DFT results

monoclinic Cu₅Sn [C2]
functional: r²SCAN
interband ε2 (0.5 eV): 122
interband ε2 (0.75 eV): 58
interband ε2 (1 eV): 38
interband ε2 (1.25 eV): 28
interband ε2 (1.5 eV): 13
interband ε2 (2 eV): 7.8

rhombohedral Y₃Ni₇Zn₂ [R3̄m]
functional: r²SCAN
interband ε2 (0.5 eV): 112
interband ε2 (0.75 eV): 79
interband ε2 (1 eV): 52
interband ε2 (1.25 eV): 32
interband ε2 (1.5 eV): 29
interband ε2 (2 eV): 20

monoclinic Sr₆RhIr [C2/m]
functional: r2SCAN+rVV10
interband ε2 (0.5 eV): 37
interband ε2 (0.75 eV): 34
interband ε2 (1 eV): 21
interband ε2 (1.25 eV): 15
interband ε2 (1.5 eV): 14
interband ε2 (2 eV): 10

tetragonal Ca₂Cu₃InGa₄ [P4̄m2]
functional: r²SCAN
interband ε2 (3 eV): 9.1
interband ε2 (5 eV): 5.6

orthorhombic NbAuGaAl [Pmmm]
functional: r²SCAN
interband ε2 (0.5 eV): 26
interband ε2 (0.75 eV): 20
interband ε2 (1 eV): 15
interband ε2 (1.25 eV): 14
interband ε2 (1.5 eV): 14
interband ε2 (2 eV): 17

monoclinic Zr₂GaP [P2₁/m]
functional: r²SCAN
interband ε2 (3 eV): 14
interband ε2 (5 eV): 11

cubic YRhPdZn [F4̄3m]
functional: r²SCAN
interband ε2 (3 eV): 9.4
interband ε2 (5 eV): 6.3

ScPtCu2 [Pmmn]
functional: r²SCAN
interband ε2 (3 eV): 16
interband ε2 (5 eV): 12